Calculated properties

Ca$_{4}$MgNi (311) (No. 216), no spin | r²SCAN | surface energy per unit area: 0.63 J m⁻²